DFT results

According to r2SCAN, CdK2O2 (space group #60) has a K_0 of 47 GPa.